First-principles data

| formula | symmetry | case | method | remark | work function [eV] |
|---|---|---|---|---|---|
| Bi2Pt2ScLu(11-20) surface | No. 160 | d_slab = 7.0 Å | PBE | - | 3.93 |
| MoTaN2 | - | slab cut parallel to the (10-10) plane, thickness ≈ 8 Å | r2SCAN | - | 4.38 |
| TaSTe(001) surface | No. 119 | d_slab = 5.2 Å | vdW-DF2 | - | 4.92 |
| FeB-type HfSi | Pnma | (100) surface, 13.8 Å film | PBE | - | 2.77 |
| NbTaBi2Se8 | - | nanosheet | SCAN | - | 5.59 |
| vanadium(III) nitride (VN) | - | slab cut parallel to the (11-20) plane, thickness ≈ 8 Å, Ti substituted for the outermost V | RPBE | - | 3.51 |
| MoZrTe8(100) surface | No. 89 | d_slab = 12.9 Å | PBEsol | - | 4.79 |
| TaSi(0001) surface | No. 194 | d_slab = 9.8 Å | PBEsol | - | 4.64 |
| TaHfC2(110) surface | No. 123 | d_slab = 4.5 Å | PBE | - | 2.98 |
| Ru3Ga | I4/mmm | (100) surface, 3.7 Å film | PBEsol | - | 4.76 |
| Ag | - | (001) film, about 10 Å thick, with Ni for the outermost Ag | PBE | - | 4.60 |
| WTiTe3S | - | nanosheet | revPBE | doubtful | 4.70 |